Computed values

Al(CH3CH(CH2)CH3)2F adsorbed on Al-terminated D023-ZrAl3(110)
functional: rev-vdW-DF2
remark: some starts fell apart, so it may be short-lived
change in zero-point vibrational energy (ZPVE) upon adsorption: -0.01 eV
Bader net charge Q$_{ads}$: -1.00 e
ΔΦ$_{ads}$ at an area of 2.45 nm² per adsorbate: -0.14 eV
highest-frequency harmonic mode of the adsorbate: 3002 cm⁻¹